Computed values

A (112)-oriented surface of Cu3AsO4 in I-42m was studied in r2SCAN+rVV10, where its γ_surf equals 0.2 J m-2.